{"compound": "Sc2O3(100)/PbSe(100) stack", "method": "r2SCAN+rVV10", "work per unit area to separate the interface into two free surfaces [J/m²]": 0.956, "shortest interatomic distance across the interface [angstrom]": 2.27, "interface dipole Δ [eV]": -0.509}
{"compound": "2D heterostructure LaOCl/BiOBr", "method": "r2SCAN+rVV10 with HSE06 band edges", "Ec(LaOCl) - Ec(BiOBr) [eV]": 2.69}
{"compound": "NaRhO2(0001) on top of RhF3(01-12)", "method": "r2SCAN+rVV10 with HSE06 band edges", "Ev(NaRhO2) - Ev(RhF3) [eV]": 0.680, "Ec(NaRhO2) - Ec(RhF3) [eV]": 0.725}
{"compound": "Pt(100)/Th(100) stack", "method": "r2SCAN+rVV10", "work per unit area to separate the interface into two free surfaces [J/m²]": 5.25, "shortest interatomic distance across the interface [angstrom]": 2.58, "contact potential difference Φ(Pt) − Φ(Th) [eV]": 2.17}
{"compound": "t-ZrO2(100)/CaHBr(001) stack", "method": "r2SCAN+rVV10", "work per unit area to separate the interface into two free surfaces [J/m²]": 0.317, "shortest interatomic distance across the interface [angstrom]": 3.21, "interface dipole Δ [eV]": 0.228}
{"compound": "CaAg(001)/SnO(001) stack", "method": "r2SCAN+rVV10", "shortest interatomic distance across the interface [angstrom]": 2.95, "interface dipole Δ [eV]": -0.636}
{"compound": "MgMoN2(0001)/BiNbO4(010) stack", "method": "r2SCAN+rVV10", "work per unit area to separate the interface into two free surfaces [J/m²]": 2.85, "shortest interatomic distance across the interface [angstrom]": 1.97, "interface dipole Δ [eV]": 0.871}
{"compound": "V8N(100)/TiN(100) stack", "method": "r2SCAN+rVV10", "work per unit area to separate the interface into two free surfaces [J/m²]": 3.52, "shortest interatomic distance across the interface [angstrom]": 1.95, "contact potential difference Φ(V8N) − Φ(TiN) [eV]": 1.89}
{"compound": "P-6m2 NbN(10-10) on Fd-3m ZnCr2O4(100)", "method": "r2SCAN+rVV10 with HSE06 band edges", "remark": "this method failed a lab check: a barrier's change between two metals on one substrate", "ΦBn [eV]": 1.76, "ΦBp [eV]": 2.49}
{"compound": "P63mc BeO(0001)A on P63/mmc WS2(0001)", "method": "r2SCAN+rVV10", "work per unit area to separate the interface into two free surfaces [J/m²]": 0.374, "shortest interatomic distance across the interface [angstrom]": 2.94, "interface dipole Δ [eV]": 0.0764}
{"compound": "Y3Al5O12(110)/SrS2(112) stack", "method": "r2SCAN+rVV10", "work per unit area to separate the interface into two free surfaces [J/m²]": 1.58, "shortest interatomic distance across the interface [angstrom]": 2.29, "interface dipole Δ [eV]": -0.869}
{"compound": "Co2Si (dicobalt silicide)", "space_group": "Pnma", "method": "r2SCAN", "formation energy from the elements [eV atom⁻¹]": -0.3, "experimental value": "formation enthalpy -0.4049 eV/atom (298 K)"}